Simulation summary

Formula; Symmetry; Functional; Result
BaSrMg₄ intermetallic; Imm2, no. 44; DFT-r2SCAN; "calculated density 2.574 g cm⁻³; avg. NN distance r_NN 3.286 Å; length of lattice vector a 5.481 Å; length of lattice vector b 8.720 Å; c-axis length 8.699 Å; average Mg-site bond length (4 nearest neighbors) 3.121 Å"
SiGe₃Cl₈; Pm, no. 6; HSE06+D3; "calculated density 2.368 g cm⁻³; avg. NN distance r_NN 2.113 Å; length of lattice vector a 6.808 Å; length of lattice vector b 4.143 Å; c-axis length 13.17 Å; β angle of the conventional unit cell 90.78 °"
Sc₄Ti₂MgZnN₂; I4/mmm, no. 139; DFT-r2SCAN; "calculated density 3.998 g cm⁻³; avg. NN distance r_NN 2.328 Å; length of lattice vector a 6.251 Å; c-axis length 8.360 Å; average bond length from Zn to its 12 closest atoms 3.070 Å; average bond length from Mg to its 12 closest atoms 3.070 Å"
potassium iron oxide KFeO₃; R3, no. 146; DFT-HSE06; "calculated density 3.602 g cm⁻³; avg. NN distance r_NN 1.977 Å; length of lattice vector a 5.032 Å; c-axis length 18.03 Å; average K-site bond length (6 nearest neighbors) 2.709 Å"